PET-OMat-S (machine-learned potential) run on Si2 Ta1 Ti1 (space group R-3m), (11-20) surface plane, slab thickness = 7.1 Å finished: specific surface energy = 1.8 J/m²
HSEsol+SOC run on N5 Ti2 W3 (space group P-6m2), neutral V_W defect (site 1 of 2), 40-atom simulation cell finished: N(E) within ~0.4 eV of EF = 0.239 states/eV per atom
MACE-MPA-0 (machine-learned potential) run on Cr1 Mo2 N4 V1 (space group P-6m2), (11-20) surface plane, slab thickness = 4.1 Å finished: specific surface energy = 2.1 J/m²
TPSS run on Ge4 Rh6 Zr1 (space group P-6m2), neutral V_Rh defect (5-fold site), 33-atom simulation cell finished: N(E) within ~0.4 eV of EF = 0.463 states/eV per atom
DFT-PBEsol run on Ba1 Bi1 Cu1 (space group P-6m2), Cd_Cu defect, on 1 of 8 sublattice sites finished: ΔE_sub = 0.0 eV
DFT-PBEsol run on Co3 Ir3 W2 (space group P-6m2) finished: elastic stiffness constant C13 = 196.8 GPa, elastic stiffness constant C33 = 623.5 GPa, elastic stiffness constant C44 = 151.7 GPa, largest local magnetic moment (spin contribution) = 0.532 μB, polycrystalline Poisson's ratio ν (Hill average) = 0.276
DFT-HSE06 run on Be2Hg2STe3 (space group Pmm2) finished: calculated widest DOS gap near the Fermi level EF = 0.959 eV, calculated highest occupied to lowest unoccupied eigenvalue gap = 0.959 eV
DFT-r2SCAN run on PtPdCu6 (space group P4/mmm), Ni substituting for Pd, 1 in 4 finished: unit-cell edge length a = 3.665 Å, c = 7.323 Å, ⟨dNN⟩ (dopant site, 12-fold coordination) = 2.541 Å, ΔV/V (per-atom volumes) = -1.172 %
PET-OMat-S (machine-learned potential) run on Cu16 Rh4 Ta1 Ti3 (space group P-43m) finished: V/N = 13 Å3/atom
DFT-PBEsol run on Mo5 Nb1 W2 (space group I4/mmm), neutral V_Nb defect, 32-atom simulation cell, with respect to the elemental phases finished: formation energy = 4.1 eV
DFT-HSE06 run on In4 Ni1 Pd1 (space group Fmmm), neutral Ni_i defect, 24-atom simulation cell, with respect to the elemental phases (remark: doubtful: it includes the strain energy of another functional's geometry) finished: formation energy = 0.1 eV
DFT-PBEsol run on Br4 Cs2 I2 Tc1 (space group I4/mmm), neutral V_Tc defect, 36-atom simulation cell, with respect to the elemental phases (remark: doubtful: a missing or small moment may come from starting with too little spin, or none) finished: formation energy = 2.4 eV
DFT-r2SCAN run on Al1 In1 Pd1 Pt5 (space group Immm) finished: compression modulus = 222 GPa
DFT-r2SCAN run on As1 Cd2 I1 Mg2 Se2 (space group P1) finished: mh* (harmonic average over directions) = 0.519 m₀, Cd4AsSe2I–Mg4AsSe2I mixing energy (I-4 endmembers as reference) = -7.507 meV per atom
MACE-MPA-0 (machine-learned potential) run on Ni1 Si1 Zr1 (space group P4/nmm), Al_Ni defect, on 1 of 8 sublattice sites finished: ΔE_sub = 0.5 eV
DFT-PBEsol run on double perovskite Ca3TeO6, H_O defect (site 2 of 3), on 1 of 24 sublattice sites finished: net magnetic moment of the simulation cell (spin only) = 1 μB, largest local magnetic moment (spin contribution) = 0.140 μB
PET-OMAD-S (machine-learned potential) run on ScAl2Si2 (space group P-3m1) finished: formation energy from the elements = -0.3 eV per atom
DFT-HSE06 run on Au3 Cu2 Pd3 (space group Immm), (100) surface plane, slab thickness = 3.9 Å (remark: doubtful: it includes the strain energy of another functional's geometry) finished: specific surface energy = 1.4 J/m²
DFT-r2SCAN run on Al3 C3 Gd1 (space group P6_3/mmc), neutral C_Al defect (3-fold site), 42-atom simulation cell finished: N(E) within ~0.4 eV of EF = 0.069 states/eV per atom, near-EF spin polarization = 34.50 %, net magnetic moment of the simulation cell (spin only) = 42.83 μB, largest local magnetic moment (spin contribution) = 6.819 μB
HSE03 run on Sr2NiCu3Si2 (space group P3m1), (11-20) surface, 6.1 Å film finished: work function = 3.3 eV
DFT-HSE06 run on Ba1 Cd2 Cr4 O16 Sr1 (space group P-4m2) finished: V/N = 15 Å3/atom
DFT-HSE06 run on Pd5 Rh1 (space group Cmmm), (100) surface plane, slab thickness = 7.7 Å (remark: doubtful) finished: N(E) within ~0.2 eV of EF = 1.157 states/eV per atom
DFT-r2SCAN run on HfRh3Ge2 (space group P63/mmc), (10-10) surface, 7.3 Å film finished: specific surface energy = 1.9 J/m²
vdW-DF3-opt2 run on RuZnSn4 (space group I4/mcm) (remark: doubtful) finished: N(E) within ~0.4 eV of EF = 0.322 states/eV per atom
DFT-PBEsol run on Ge2 Si1 (space group C222_1), neutral Ge_Si defect, 24-site supercell, μ_Ge at the Ge-rich limit finished: formation energy = 0.3 eV
mBEEF run on Ba2 Hf1 Mo1 O6 (space group Fm-3m), Cs_Ba defect, on 1 of 8 sublattice sites finished: N(E) within ~0.4 eV of EF = 0.271 states/eV per atom, near-EF spin polarization = 98.70 %, net magnetic moment of the simulation cell (spin only) = 6.999 μB, largest local magnetic moment (spin contribution) = 1.468 μB
GFN1-xTB (tight binding) run on TiMo2TaS8 (space group P-6m2) (remark: doubtful: it relaxed to a cell whose proportions differ from the given one's by over 8%) finished: elastic stiffness constant C33 = 86.03 GPa, elastic stiffness constant C44 = 4.18 GPa, polycrystalline Poisson's ratio ν (Hill average) = 0.339
DFT-HSE06 run on Ca3 N3 Ta1 (space group Cmcm), neutral Ar_i defect, 28-atom simulation cell finished: calculated widest DOS gap near the Fermi level EF = 1.216 eV, calculated highest occupied to lowest unoccupied eigenvalue gap = 1.216 eV
WC run on InGaTe3 (space group P21/c), (010) surface, 8.1 Å film (remark: doubtful: it includes the strain energy of another functional's geometry) finished: specific surface energy = 0.2 J/m²
DFT-HSE06 run on D0c Pt3Al, Fe_Al defect, on 1 of 8 sublattice sites finished: N(E) within ~0.4 eV of EF = 0.409 states/eV per atom, near-EF spin polarization = -0.42 %, largest local magnetic moment (spin contribution) = 3.894 μB
MACE-MPA-0 (machine-learned potential) run on C15 NbCr2, Bi_Cr defect, on 1 of 16 sublattice sites finished: ΔE_sub = 1.6 eV
PET-OMat-S (machine-learned potential) run on InGa4Al2N7 (space group Cm), neutral Ga-on-Al antisite (site 1 of 2), 42-atom cell, from the pure elements finished: formation energy = 1.8 eV